| Crystal | Space group | Case | Theory | Remark | Net spin on the atom (in its Voronoi cell) [electrons] |
|---|---|---|---|---|---|
| 4H-SiC | P63mc | Rh on Si's site, 4H polytype, charge -2, spin 3/2, on the hexagonal site of Si, about C3v symmetry, nucleus: Si with 4 C at 1.82 to 1.91 Å, 3.09 Å from the atom with the most spin, mean of 3 alike | r2SCAN on HSE06 geometries | - | 0.022 |
| m-HfO2 | - | Mg_Hf–C_O pair, charge 0, spin 1, on the O site with 3 Hf at a mean 2.08 Å, about C1 symmetry, nucleus: Hf with 6 O at 2.03 to 2.28 Å and 1 C at 2.47 Å, 2.47 Å from the atom with the most spin | PBEsol on HSE06 geometries | the ground state is unsure | 0.092 |
| ordered Hf0.5Zr0.5O2 | Pc, No. 7 | Si_Hf–Al_Zr pair, polar orthorhombic phase, Hf and Zr in alternate (001) planes, charge 0, spin 1/2, about C1 symmetry, nucleus: Hf with 7 O at 2.00 to 2.74 Å, 2.74 Å from the atom with the most spin | PBEsol on HSE06 geometries | a lower, rearranged state exists | -0.002 |